Calculated properties

With r²SCAN+SOC, we obtain for rhombohedral PtV$_4$ in R$\bar{3}$m, No. 166 a V/N of 13.5 A^3/atom. With HSE06, we obtain for monoclinic CdCu$_2$STe$_3$Ti in Cm, No. 8 a V/N of 26.8 A^3/atom. Calculations on monoclinic ordered TlI$_{0.5}$Cl$_{0.5}$ in Pm, No. 6 with r²SCAN+rVV10 yield a V/N of 34.5 A^3/atom. Calculations on WSiO4 in I41md with r²SCAN yield a V/N of 9.4 A^3/atom. Calculations on tetragonal NaSTl in P4/nmm, No. 129 with LDA yield a V/N of 23.1 A^3/atom. With HSE06, we obtain for monoclinic KLaRbS$_4$Y in P2/m, No. 10 a V/N of 28.5 A^3/atom. With LDA, we obtain for monoclinic AlGaS$_2$Se in Cm, No. 8 (uniaxial strain ε = -1.2% along [010]) a V/N of 21.5 A^3/atom. Calculations on SrMg2P2 in P-3m1 with SOGGA yield a V/N of 22.6 A^3/atom. Calculations on orthorhombic BiCuS$_4$Zr in Imma, No. 74 (at a pressure of 2 GPa) with SevenNet-0 (machine-learned potential) yield a V/N of 21.9 A^3/atom. With GGA-PBEsol, we obtain for tetragonal As$_4$BeGeMgSi in I$\bar{4}$, No. 82 a V/N of 21.5 A^3/atom. With optPBE-vdW, we obtain for Ge3C in P-4m2 a V/N of 17.7 A^3/atom. Calculations on tetragonal BrI$_2$Li$_2$Na in I4/mmm, No. 139 (at a pressure of 2 GPa) with r²SCAN+D3(BJ) yield a V/N of 24.3 A^3/atom.